DFT results

With GGA-PBEsol, we obtain for SiO2 in I41/amd (+0.5% uniaxial strain along [100]) a lowest zone-center optical phonon frequency (negative if imaginary) of -29.58 cm⁻¹, a mean electronic dielectric constant ε$_∞$ of 1.890 and a direction-averaged n(0) of 1.375. When unstrained SiO2 (amorphous) is measured, the electronic permittivity is 2.15 (high-frequency dielectric constant). When unstrained SiO2 (quartz, P3121) is measured, the refractive index is 1.55 (rounded).
With rSCAN, we obtain for BiO$_6$Sc$_3$ in R-3 a volume of 13.7 A^3/atom.
Calculations on InNi$_5$ in P-62m with MS-PBEl yield a calculated energy gap of 0.00 eV.
With optB86b-vdW, we obtain for TiCr2S6 in C2/m a magnetic moment of 0.48 μB/atom.
Calculations on Al$_2$NiPd$_6$ in Fmmm with r2SCAN+rVV10 yield an electronic DOS in a window of about ±0.2 eV centered on the Fermi energy of 0.571 states/eV per atom.
Calculations on ClH$_3$Sn in Cmc2$_1$ with HSE06+D3 yield a density of 2.752 g/cm³, an average nearest-neighbor distance of 1.851 Å, a cell length a of 7.904 Å, a b lattice parameter of 5.685 Å, a lattice parameter c of 8.442 Å and an avg. NN distance at the Sn site (3 neighbors) of 1.688 Å.
Calculations on Y2Ni4AlGe3 in P-4m2 (+1.5% uniaxial strain along [100]) with SevenNet-0 (machine-learned potential) yield an energy relative to the unstrained structure of 0.866 meV/atom and a uniaxial stress σ (positive in tension) of 1.168 GPa.
With PET-OMAD-S (machine-learned potential), we obtain for Cd$_3$Se$_4$Sn$_3$Te$_2$ in C2/m a K$_0$ of 56 GPa.
Calculations on SnTi$_2$V in P4$_2$/mmc with r2SCAN+rVV10 yield an electronic DOS in a window of about ±0.4 eV centered on the Fermi energy of 0.953 states/eV per atom and a maximum local spin moment of 2.008 μB.
Calculations on LuSc5Se4Te4 in P-1 with GGA-PBEsol yield a volume of 25.3 A^3/atom.
Calculations on ordered Hg$_{0.75}$Zn$_{0.25}$S$_{0.5}$Se$_{0.5}$ in Cmm2 (uniaxial [100] strain of -2%) with r²SCAN yield a maximum first-shell bond length around zinc of 2.475 Å and an average lateral strain of 0.675 %.
Calculations on Al$_3$K$_2$ in I4/mmm with PET-OMat-S (machine-learned potential) yield an isotropic shear modulus μ (Hill approximation) of 15.12 GPa, an aggregate Young's modulus Y (VRH) of 37.34 GPa, an elastic tensor component C$_{11}$ of 70.31 GPa, an elastic tensor component C$_{12}$ of 6.89 GPa, an elastic tensor component C$_{13}$ of 9.67 GPa and an elastic tensor component C$_{33}$ of 31.10 GPa.
Calculations on Fe$_4$GaTi$_3$ in P4/mmm with mBEEF yield a reflectance R at λ = 589 nm of 55.77 %, a refractive index n (λ = 589 nm) of 5.241, a k at 589 nm of 2.906, a refractive index n (λ = 193 nm) of 1.104 and a k at 193 nm of 2.403.
Calculations on Cu$_2$Pt$_3$ in R-3m (under an applied pressure of 10 GPa) with r²SCAN yield a cell length a of 2.689 Å, a lattice parameter c of 32.15 Å, a density of 17.63 g/cm³, an average nearest-neighbor distance of 2.593 Å, a d$_{min}$(Cu–first shell) of 2.590 Å and a maximum first-shell bond length around copper of 2.689 Å.
Calculations on tetrataenite (FeNi) with DFT-LDA yield an electronic DOS in a window of about ±0.2 eV centered on the Fermi energy of 0.686 states/eV per atom, an avg. Fermi velocity v$_F$ of 4.173 10⁵ m/s, a degree of spin polarisation around E$_F$ of -22.08 % and a maximum local spin moment of 2.442 μB. In experiments on Fe0.5Ni0.5 (alloy, Fm-3m), the ordered moment is 2.54 μB (single crystal, for Fe, 300 K, disordered, neutron scattering).
With HSE, we obtain for KTlAu2I4 in I222 (-3.6% biaxial strain in the (010) plane, other dimensions held) a calculated min. direct gap of 3.454 eV, a m$_h$* (harmonic average over directions) of 1.442 m0, an energy relative to the unstrained structure of 6.242 meV/atom and a mean biaxial stress (tension positive) of -0.764 GPa.
Calculations on ordered Cd$_{0.75}$Zn$_{0.25}$Se$_{0.625}$Te$_{0.375}$ in P3m1 (+1.5% [0001]/[1-100] shear strain) with HSE yield a calculated energy gap of 0.92 eV.
With HSE, we obtain for Ca$_3$HfO$_8$Sr$_3$ in C2/m a calculated energy gap of 5.47 eV.
With r²SCAN, we obtain for AgAlSiTe2Se2 in C2 (C2 order with 33% unlike pairs) a configurational energy relative to the ordered C2 structure containing 100% unlike pairs of 25.74 meV/atom.
Calculations on RuCu5Al in R3m with PET-OMAD-S (machine-learned potential) (remark: without LO-TO splitting) yield a highest Γ-point phonon frequency of 320 cm⁻¹.
With r²SCAN, we obtain for F$_2$I$_2$Rb$_2$Sr in I4/mmm a calculated energy gap of 4.55 eV.
Calculations on Cd$_3$Pd$_4$ in R-3 with r²SCAN yield a volume of 16.6 A^3/atom.
Calculations on SrPdPO6 in P312 with HSE yield a lowest zone-center optical phonon frequency (negative if imaginary) of 123.8 cm⁻¹.
With WC, we obtain for ordered Ga$_{0.625}$Al$_{0.375}$P$_{0.125}$Sb$_{0.875}$ in Pmm2 a calculated energy gap of 0.28 eV.
Calculations on C2Cl16Si6 in P-1 (at 3 GPa) with HSE06+D3(BJ) (remark: without LO-TO splitting) yield a highest Γ-point phonon frequency of 928 cm⁻¹.
Calculations on AgAu$_2$Cu$_2$Ni$_3$ in R3m with HSE yield a calculated energy gap of 0.00 eV.
Calculations on Ba$_6$HfO$_{14}$Sn$_3$ in Amm2 with WC yield a calculated min. direct gap of 2.507 eV.
With GGA-PBEsol, we obtain for ordered Mg$_{0.25}$Hg$_{0.75}$S in R3m ((11-20) biaxial strain, ε = +4.5%) a volume of 25.9 A^3/atom.
Calculations on Cl (chlorine) in Cmce (under an applied pressure of 3 GPa) with GW (G0W0 from HSE06) yield a calculated energy gap of 6.02 eV.
Calculations on Pd3Cu7 in C2/m (+1.2% uniaxial strain along [001]) with r²SCAN yield a maximum first-shell bond length around copper of 2.684 Å and an average lateral strain of -0.400 %.
Calculations on CoLa$_2$MgO$_6$ in R-3 (uniaxial [0001] strain of -0.8%) with r²SCAN yield an electronic DOS in a window of about ±0.2 eV centered on the Fermi energy of 0.512 states/eV per atom, a degree of spin polarisation around E$_F$ of -100 % and a maximum local spin moment of 0.764 μB.
Calculations on MoNi3 in Pmmn (+2.4% biaxial strain in the (010) plane) with DFT-LDA yield an electronic DOS in a window of about ±0.2 eV centered on the Fermi energy of 0.682 states/eV per atom, an energy relative to the unstrained structure of 19.49 meV/atom and a mean biaxial stress (tension positive) of 11.45 GPa.